DFT results

Task: estimate the PET-MAD-S 1.6 (machine-learned potential) result for strontium hafnium ruthenium silicide (SrHfRu$_4$Si$_4$) [C2/m].
Answer: shear modulus (VRH average) 72.13 GPa and Hill-averaged Young's modulus 186.6 GPa

Task: estimate the DFT-LDA result for a (0001) film of Bi (about 8 Å thick, with In for the outermost Bi).
Answer: calculated band-gap energy 0.00 eV

Q: What does GGA-PBEsol give for a (001)-cut slab of intermetallic AuNiSn (~12 Å thick, outermost Sn replaced by Pb)?
A: The mean distance to the closest neighbouring atom is 2.665 Å, the separation of the outermost nuclei along the surface normal is 10.65 Å and the substituent–host nearest-neighbor distance in the film is 2.915 Å.

Q: What does MACE-MPA-0 (machine-learned potential) give for the (110) surface plane of CaCl$_2$ (calcium dichloride) [Fm$\bar{3}$m] (thickness t = 4.7 Å)?
A: The surface energy per unit area is 0.15 J/m².

Task: estimate the GGA-PBEsol result for cuprite dicopper oxide.
Answer: enthalpy of formation -0.41 eV per atom
In experiments on it, the formation enthalpy is -168.6 kJ/mol, or -0.5825 eV/atom (cuprite, 298 K).

Q: What does PET-MAD-S 1.6 (machine-learned potential) give for the V$_\text{Al}^{0}$ defect (4-fold site) in aluminum sulfide (Al$_3$S$_4$) [Fd$\bar{3}$m] (supercell size: 56 atoms, chemical potential limit: Al-rich)?
A: The E$_{form}$ is -3.80 eV.

Q: What does GGA-PBE give for the (100) surface of Mg3Zn2O5 [C2/m] (17.3 Å film)?
A: The VBM depth below vacuum is 4.13 eV.

Q: What does GGA-PBEsol give for the B$_\text{Si}$ defect in zinc-blende SiGe (1/16 substitution) (remark: doubtful)?
A: The ΔE$_{sub}$ is 0.76 eV.

Task: estimate the GGA-PBE result for a (001)-cut slab of intermetallic RhCo (~8 Å slab cut parallel to {10-11} of the hexagonal parent structure, with Ni occupying the outermost Co sites).
Answer: magnetic moment 0.96 Bohr magnetons per atom

Task: estimate the GGA-PBE result for a (100)-cut slab of PdSi (palladium monosilicide) (~11 Å thick, outermost Si replaced by Al).
Answer: E$_{vac}$ − E$_F$ 4.23 eV

Task: estimate the PET-OMat-S (machine-learned potential) result for PtLiAgH2 [C2/c].
Answer: bulk elastic modulus 67 GPa

Q: What does HSE give for a sheet of Sc2Ge2S5 [P-3m1] (1 layer)?
A: The E$_{vac}$ − E$_{CBM}$ is 4.80 eV.

Task: estimate the GGA-PBE result for the (001) surface of rock-salt HfN [Fm-3m] (20.4 Å film).
Answer: E$_{vac}$ − E$_F$ 2.29 eV
In the lab, HfN (Fm-3m) shows a work function of 3.7 eV.

Q: What does HSE give for the wurtzite indium(III) antimonide(10$\bar{1}$0) surface (thickness t = 8.0 Å)?
A: The E$_{vac}$ − E$_{CBM}$ is 3.68 eV.
In the lab, InSb (cubic, F-43m) shows an electron affinity of 4.59 eV.

Task: estimate the SCAN result for the (100) surface plane of lead tin selenide (PbSnSe$_2$) [P4/nmm] (thickness t = 4.3 Å).
Answer: calculated lowest direct band-gap energy E$_{dir}$ 1.644 eV

Q: What does GGA-PBE give for YSc2In3AlGaN8 [Cm] (remark: doubtful: the cell and its end members may not have kept one structure)?
A: The ΔH$_{mix}$ relative to Y$_3$In$_3$AlGaN$_8$ (Cm) and Sc$_3$In$_3$AlGaN$_8$ (Cm) is 19.98 meV atom⁻¹.